Q: What does transition-state theory on r2SCAN+rVV10 give for the reaction Se-Se + HF → Se-F + H-Se of one molecule with one Se-Se bond in As$_{2}$Se$_{3}$ in the amorphous state (at one typical 2.37 Å bond, attacked Se bonded to 1 Se and 1 As, leaving Se bonded to 1 Se and 1 As at 90° to the bond) (remark: not checked against measurements; a learned potential made the glass; other bonds change too; no tunnelling or back reaction)?
A: The log10 of the pre-exponential factor in s⁻¹ at 900 °C, including the zero-point contribution is 12.4.